Within GGA-PBEsol, Mg substituting for Ag in AgSnBi in F-43m (1 in 8) is found to have a DOS near EF (about ±0.4 eV) of 0.369 states/eV per atom.
Within r²SCAN, a (110) film of Ta4VMo (about 9 Å thick, with Cr for the outermost V) is found to have a DOS near EF (about ±0.2 eV) of 0.906 states/eV per atom.
Within PET-MAD-S 1.6+D3(BJ) (machine-learned potential), trigonal SnPbK2As2 in P3m1, No. 156 is found to have a formation energy per atom of -0.51 eV per atom.
Within HSE06, monoclinic CdNa2SiSeS3 in Cm, No. 8 is found to have a ⟨dNN⟩ for Se of 2.298 Å and a ⟨dNN⟩ for S of 2.133 Å.
Within r2SCAN+D3(BJ)-ATM, MgCd5Zn6S9Se3 in Cm (close pair) is found to have a defect–defect interaction energy (negative if attractive) of 0.019 eV.
Within GGA-PBEsol, a neutral Cu-on-Ni antisite (site 3 of 3) in Ni3Au2CuSn2 in Pm (32-atom cell, from the pure elements) is found to have an E_form of 0.17 eV.
Cd substituting for Cr in TiCr2 in Fd-3m (1 in 16) was studied in SOGGA11, where its DOS near EF (about ±0.4 eV) equals 0.875 states/eV per atom.
Neutral antisite Pt on the Mg sublattice (Pt_Mg) in L12 Pt3Mg (Pt-rich environment, 32 atoms per supercell) was studied in GGA-PBEsol (remark: doubtful), where its E_form equals -0.03 eV.
Within HISS, a (100)-oriented surface of monoclinic GaLa4Sb in C2/c, No. 15 (d_slab = 4.1 Å) is found to have a calculated bandgap of 0.00 eV.
Within optPBE-vdW, neutral antisite C on the Ni sublattice (C_Ni) in tetragonal AgNiCa2C in P4/mmm, No. 123 (supercell size: 30 atoms) is found to have a DOS near EF (about ±0.4 eV) of 0.444 states/eV per atom.
Within PET-OMat-S (machine-learned potential), tetragonal In8Pt3PdZr4 in I4/mmm, No. 139 is found to have a V/N of 20.1 Å³ per atom.
A (100)-oriented surface of orthorhombic CuSrO2 (d_slab = 8.9 Å) was studied in HSE06, where its work function φ equals 2.75 eV.